r2SCAN+rVV10 predicts that Nb2Te9 (P-1) has an atomic volume of 32.9 A^3/atom.